Computed values

Calculations on a free-standing 1.19 nm thick (110) film of ScAl in Pm-3m (5 atomic layers, 300 K, current along [001]) with PBEsol on rescaled r2SCAN geometries (remark: not checked against measurements) yield a conductance per unit width in the ballistic limit of 6.46 G₀/nm, a ballistic conductance per unit cross-sectional area of 0.423 ×10¹⁵ S/m², a per-area ballistic conductance ratio (G/A)/(G/A)_bulk of 1.14 and a fraction of bulk conductivity at the same constant scattering time of 1.00.
With r²SCAN, we obtain for an O atom (bonded to 2 Ga and 1 Zn; to 1 In, 2 Ga and 1 Zn without the defect; 3.96 Å from the defect) at an O vacancy (charge +2; the missing O was bonded to 1 In and 3 Zn; nearest metals Zn at 2.0 Å, Zn at 2.5 Å, In at 2.5 Å, Zn at 2.9 Å and Zn at 3.2 Å) in low-density a-InGaZnO4 model with ρ = 4.75 g·cm⁻³ (remark: not checked against measurements; a learned potential made the glass; without the cell's charged background, about 0.2 eV higher per unit of positive charge; with the core hole its sign may differ) an initial-state O 1s core-level binding energy shift relative to the O average in the defect-free film of 0.60 eV and an initial-state contribution to the O 1s binding energy shift, referenced to the same atom with no defect present of -0.04 eV.